Simulation summary

Formula	Case	Method	Remark	Bader charge of the reacting Cl atom at the transition state [e]
W(110) with 5.3×10¹⁴ cm⁻² Cl adsorbed on the terrace	etch step *WOCl + *Cl → WOCl2(g) (the W is an adatom, and takes Cl from the terrace), surface unit cell of 1.13 nm²	r2SCAN+rVV10	-	-0.61
bare molybdenum(110)	reaction MoOCl4 → MoOCl3* + Cl* at a full inhibitor layer of aniline (bound by aniline → C6H6N* + ½ H2; 2.6 per nm²), 1.54 nm² surface unit cell	r2SCAN+rVV10	the inhibitors move aside, over an unknown barrier	-0.64
Pt(111) with 0.9 Cl per nm² on its terrace	etch step *PtCl2 + *Cl → PtCl3(g) (the Pt is an adatom, and takes Cl from the terrace), 1.07 nm² cell	r2SCAN+rVV10	its electronic state is in doubt	-0.40
Cu(100) with 3.9×10¹⁴ cm⁻² Cl adsorbed on the terrace	etch step *CuCl + *Cl → CuCl2(g) (the Cu is an adatom, and takes Cl from the terrace), surface unit cell of 1.01 nm²	r2SCAN+rVV10	-	-0.57
Re(0001) with 5.7 Cl per nm² on its terrace	etch step *ReCl3 + *Cl → ReCl4(g) (the Re is an adatom, and takes Cl from the terrace), 1.05 nm² cell	r2SCAN+rVV10	-	-0.52
otherwise H-covered 4H-SiC(0001)	reaction SiH3Cl(g) → SiH3* + Cl* (dissociative adsorption) at two neighbouring top atoms (bare Si and bare Si), surface cell area 0.98 nm²	r2SCAN+rVV10	its electronic state is in doubt	-0.78
Ru(0001) with 4.0×10¹⁴ cm⁻² Cl adsorbed on the terrace	etch step *RuO + *Cl → RuOCl(g) (the Ru is an adatom, and takes Cl from the terrace), surface unit cell of 1.01 nm²	r2SCAN+rVV10	-	-0.47